Calculations on a Zn atom (bonded to 4 O; 2.43 Å from the defect) at interstitial H (charge -1; as a hydroxyl; nearest metals Zn at 2.4 Å, Ga at 2.5 Å, In at 2.6 Å, In at 2.7 Å and Zn at 3.0 Å) in amorphous InGaZnO4 (cooled at 3 K/ps) with HSE06 on r2SCAN geometries (remark: such values missed their lab check; a learned potential made the glass; it may ionize in a larger cell; metals trap two of the electrons, and in HSE06 such forms are almost never as stable as charge +1; includes a lasting rearrangement of the glass) yield a ⁶⁷Zn NMR quadrupolar coupling parameter C_Q of 33.9 MHz. Calculations on a Zn atom (bonded to 4 O at 1.96 to 2.13 Å) in amorphous InGaZnO_x (In/Ga/Zn molar ratio 5/1/3) (defect-free, quenched sample 1) with r2SCAN with semicore states (remark: such values missed their lab check; a learned potential made the glass; the sign means little, as η is near 1) yield a ⁶⁷Zn NMR quadrupolar coupling parameter C_Q of 16.2 MHz. With LAK on r2SCAN geometries, we obtain for a Zn atom (bonded to 4 O; 2.43 Å from the defect) at an O vacancy holding two H (charge +2; as one H on metal and a hydroxyl; the missing O was bonded to 1 In and 3 Zn; nearest metals Zn at 2.0 Å, Zn at 2.3 Å, Zn at 2.4 Å, In at 2.4 Å and Zn at 3.2 Å) in amorphous In-Zn oxide (In:Zn = 1:3) (remark: such values missed their lab check; a learned potential made the glass; the sign means little, as η is near 1) a ⁶⁷Zn NMR quadrupolar coupling parameter C_Q of -24.2 MHz. Calculations on a Zn atom (bonded to 4 O; 3.18 Å from the defect) at interstitial H (charge +1; as a hydroxyl; nearest metals Zn at 2.6 Å, In at 2.6 Å, In at 2.8 Å, Zn at 2.8 Å and Ga at 3.0 Å) in amorphous InGaZnO_x (In/Ga/Zn molar ratio 1/1/2) with LAK on r2SCAN geometries (remark: such values missed their lab check; a learned potential made the glass) yield a ⁶⁷Zn NMR quadrupolar coupling parameter C_Q of 27.5 MHz. With HSE06 on r2SCAN geometries, we obtain for a Zn atom (bonded to 4 O; 2.87 Å from the defect) at an O vacancy (charge +2; the missing O was bonded to 3 In and 1 Zn; nearest metals In at 2.2 Å, In at 2.2 Å, In at 2.4 Å, Zn at 2.9 Å and In at 3.6 Å) in amorphous InGaZnO_x (In/Ga/Zn molar ratio 2/1/1) (remark: such values missed their lab check; a learned potential made the glass; includes a lasting rearrangement of the glass) a ⁶⁷Zn NMR quadrupolar coupling parameter C_Q of -33.9 MHz. Calculations on a Zn atom (bonded to 4 O; 3.66 Å from the defect) at an O vacancy holding one H (charge -1; as H on metal; the missing O was bonded to 2 Ga and 1 Zn; nearest metals Ga at 1.8 Å, Zn at 1.9 Å, Ga at 2.7 Å, Ga at 3.1 Å and Ga at 3.4 Å) in amorphous InGaZnO_x (In/Ga/Zn molar ratio 1/1/4) with HSE06 on r2SCAN geometries (remark: such values missed their lab check; a learned potential made the glass; it may ionize in a larger cell; metals trap two of the electrons, and in HSE06 such forms are almost never as stable as charge +1) yield a ⁶⁷Zn NMR quadrupolar coupling parameter C_Q of 22.9 MHz. With HSE06 on r2SCAN geometries, we obtain for a Zn atom (bonded to 4 O; 3.64 Å from the defect) at an O vacancy (charge 0; the missing O was bonded to 2 In and 2 Ga; nearest metals Ga at 1.5 Å, Ga at 1.9 Å, In at 2.4 Å, In at 2.5 Å and Zn at 3.5 Å) in amorphous InGaZnO_x (In/Ga/Zn molar ratio 4/2/3) (remark: such values missed their lab check; a learned potential made the glass; it may ionize in a larger cell) a ⁶⁷Zn NMR quadrupolar coupling parameter C_Q of -24.9 MHz. Calculations on a Zn atom (bonded to 4 O at 1.88 to 2.22 Å) in amorphous InGaZnO_x (In/Ga/Zn molar ratio 3/1/2) (defect-free, quenched sample 2) with r2SCAN (remark: such values missed their lab check; a learned potential made the glass; the sign means little, as η is near 1) yield a ⁶⁷Zn NMR quadrupolar coupling parameter C_Q of -29.8 MHz and an asymmetry parameter η of the electric field gradient tensor of 0.91. Calculations on a Zn atom (neighbours O at 1.92, 2.05, 2.10 and 2.12 Å; nearest metal Ga at 2.76 Å; 2.42 Å from the defect) at an O vacancy (charge +2; the missing O was bonded to 2 Ga and 2 Zn; nearest metals Ga at 2.1 Å, Zn at 2.4 Å, Zn at 2.8 Å, Ga at 3.0 Å and Zn at 3.4 Å) in amorphous Ga-Zn oxide (Ga:Zn = 1:2) with r2SCAN (remark: such values missed their lab check; a learned potential made the glass; includes a lasting rearrangement of the glass) yield a ⁶⁷Zn NMR quadrupolar coupling parameter C_Q of 22.9 MHz and an asymmetry parameter η of the electric field gradient tensor of 0.63. With r2SCAN, we obtain for a Zn atom (bonded to 5 O; to 4 O without the defect; 3.99 Å from the defect) at an O vacancy holding one H (charge -1; as H on metal; the missing O was bonded to 2 In, 1 Ga and 1 Zn; nearest metals Ga at 2.1 Å, In at 2.1 Å, Zn at 2.4 Å, In at 2.5 Å and In at 3.6 Å) in amorphous InGaZnO_x (In/Ga/Zn molar ratio 3/2/1) (remark: such values missed their lab check; a learned potential made the glass; metals trap two of the electrons, and in HSE06 such forms are almost never as stable as charge +1; includes a lasting rearrangement of the glass) a ⁶⁷Zn NMR quadrupolar coupling parameter C_Q of -32.5 MHz and an asymmetry parameter η of the electric field gradient tensor of 0.85. With r2SCAN, we obtain for a Zn atom (with a share of the trapped electrons; neighbours O at 1.91, 2.05 and 2.37 Å; nearest metal Zn at 2.50 Å; 2.4 Å from the defect) at interstitial H (charge -1; as a hydroxyl; nearest metals Zn at 2.3 Å, Zn at 2.4 Å, Ga at 2.5 Å, Zn at 2.5 Å and Zn at 2.6 Å) in amorphous oxide of Ga and Zn in the atomic ratio 1:5 (remark: such values missed their lab check; a learned potential made the glass; it may ionize in a larger cell; metals trap two of the electrons, and in HSE06 such forms are almost never as stable as charge +1; includes a lasting rearrangement of the glass; the sign means little, as η is near 1) a ⁶⁷Zn NMR quadrupolar coupling parameter C_Q of -31.3 MHz and an asymmetry parameter η of the electric field gradient tensor of 0.91. With LAK on r2SCAN geometries, we obtain for a Zn atom (bonded to 4 O; 3.94 Å from the defect) at interstitial H (charge -1; as a hydroxyl; nearest metals Zn at 2.6 Å, In at 2.6 Å, In at 2.7 Å, Ga at 3.0 Å and Ga at 3.1 Å) in amorphous InGaZnO_x (In/Ga/Zn molar ratio 1/3/2) (remark: such values missed their lab check; a learned potential made the glass; metals trap two of the electrons, and in HSE06 such forms are almost never as stable as charge +1) a ⁶⁷Zn NMR quadrupolar coupling parameter C_Q of 24.9 MHz. With r2SCAN with semicore states, we obtain for a Zn atom (bonded to 5 O at 1.94 to 2.23 Å) in amorphous oxide of Ga and Zn in the atomic ratio 2:1 (defect-free, quenched sample 1) (remark: such values missed their lab check; a learned potential made the glass) a ⁶⁷Zn NMR quadrupolar coupling parameter C_Q of -16.4 MHz. With HSE06 on r2SCAN geometries, we obtain for a Zn atom (neighbours O at 1.93, 1.95 and 1.97 Å; H at 1.71 Å; nearest metal Zn at 2.77 Å; 1.71 Å from the defect) at interstitial H (charge -1; as H on metal; nearest metals Zn at 1.7 Å, Zn at 1.7 Å, In at 2.7 Å, In at 3.2 Å and Zn at 3.4 Å) in amorphous InGaZnO_x (In/Ga/Zn molar ratio 2/1/2) (remark: such values missed their lab check; a learned potential made the glass; usually not the lowest form at this charge) a ⁶⁷Zn NMR quadrupolar coupling parameter C_Q of 9.6 MHz and an asymmetry parameter η of the electric field gradient tensor of 0.31. With LAK on r2SCAN geometries, we obtain for a Zn atom (bonded to 4 O at 1.95 to 2.06 Å) in amorphous InGaZnO_x (In/Ga/Zn molar ratio 5/1/6) (defect-free, quenched sample 4) (remark: such values missed their lab check; a learned potential made the glass) a ⁶⁷Zn NMR quadrupolar coupling parameter C_Q of -20.4 MHz. Calculations on a Zn atom (bonded to 5 O; 3.27 Å from the defect) at interstitial H (charge -1; as a hydroxyl; nearest metals Zn at 2.5 Å, In at 2.7 Å, Zn at 2.7 Å, In at 3.0 Å and Ga at 3.1 Å) in amorphous InGaZnO_x (In/Ga/Zn molar ratio 2/2/1) with LAK on r2SCAN geometries (remark: such values missed their lab check; a learned potential made the glass; metals trap two of the electrons, and in HSE06 such forms are almost never as stable as charge +1; the sign means little, as η is near 1) yield a ⁶⁷Zn NMR quadrupolar coupling parameter C_Q of 19.1 MHz.